Calculated properties

1. single Zn adatom on a pseudomorphic Zn overlayer one atomic layer thick on Cu(100): transition-state theory on RPBE with r2SCAN+rVV10's prefactor (remark: not checked against measurements; the added element's arrangement is assumed) single-path hopping rate in the most favourable direction at 25 °C 7.6e+10 s⁻¹, single-path hopping rate in the most favourable direction at 100 °C 1.7e+11 s⁻¹
2. single adatom of Ru on the W(110) substrate capped with one pseudomorphic Pd layer: transition-state theory on PBEsol with r2SCAN+rVV10's prefactor (remark: not checked against measurements; the added element's arrangement is assumed) single-path hopping rate in the most favourable direction at 25 °C 3500 s⁻¹, single-path hopping rate in the most favourable direction at 100 °C 210000 s⁻¹, single-path hopping rate in the most favourable direction at 250 °C 2.2e+07 s⁻¹, single-path hopping rate in the most favourable direction at 400 °C 2.9e+08 s⁻¹
3. a single Ru adatom on Ir(100): transition-state theory on RPBE with r2SCAN+rVV10's prefactor (remark: the same calculation in r2SCAN+rVV10 missed its lab check on barriers) single-path hopping rate in the most favourable direction at 25 °C 8.3e-06 s⁻¹, single-path hopping rate in the most favourable direction at 100 °C 0.028 s⁻¹, single-path hopping rate in the most favourable direction at 250 °C 300 s⁻¹, single-path hopping rate in the most favourable direction at 400 °C 50000 s⁻¹
4. isolated Co adatom on Ru(0001) with 25% Sn in the top layer: transition-state theory on r2SCAN+rVV10 with PBEsol's prefactor (remark: not checked against measurements; the slab's magnetism may be an artefact; the added element's arrangement is assumed) single-path hopping rate in the most favourable direction at 25 °C 1.4 s⁻¹, single-path hopping rate in the most favourable direction at 100 °C 420 s⁻¹, single-path hopping rate in the most favourable direction at 250 °C 280000 s⁻¹, single-path hopping rate in the most favourable direction at 400 °C 1e+07 s⁻¹
5. Mg monomer on Co(0001): transition-state theory on r2SCAN+rVV10 with RPBE's prefactor (remark: this method missed its lab check on barriers; only a scale, as the barrier is under 3 kT) single-path hopping rate in the most favourable direction at 25 °C 2e+11 s⁻¹, single-path hopping rate in the most favourable direction at 100 °C 3.2e+11 s⁻¹, single-path hopping rate in the most favourable direction at 250 °C 5.2e+11 s⁻¹, single-path hopping rate in the most favourable direction at 400 °C 6.9e+11 s⁻¹
6. isolated Cu adatom on Ta(110) with 25% Zn in the top layer: transition-state theory on RPBE with r2SCAN+rVV10's prefactor (remark: not checked against measurements; the added element's arrangement is assumed) single-path hopping rate in the most favourable direction at 25 °C 340000 s⁻¹, single-path hopping rate in the most favourable direction at 100 °C 8.5e+06 s⁻¹, single-path hopping rate in the most favourable direction at 250 °C 3.3e+08 s⁻¹, single-path hopping rate in the most favourable direction at 400 °C 2.5e+09 s⁻¹
7. adsorbed Rh monomer on the half-monolayer (2×1) phase of O on Mo(110) (O in threefold hollow sites): transition-state theory on rev-vdW-DF2 with r2SCAN+rVV10's prefactor (remark: the same calculation in r2SCAN+rVV10 missed its lab check on barriers; the adatom is metastable, as it's lower once it enters or rearranges the surface) single-path hopping rate in the most favourable direction at 25 °C 0.031 s⁻¹, single-path hopping rate in the most favourable direction at 100 °C 20 s⁻¹, single-path hopping rate in the most favourable direction at 250 °C 31000 s⁻¹, single-path hopping rate in the most favourable direction at 400 °C 1.8e+06 s⁻¹
8. lone Cu atom adsorbed on Rh(111) with both in-plane lattice constants expanded by 3%: transition-state theory on PBEsol (remark: not checked against measurements) single-path hopping rate in the most favourable direction at 25 °C 1.8e+10 s⁻¹, single-path hopping rate in the most favourable direction at 100 °C 4.6e+10 s⁻¹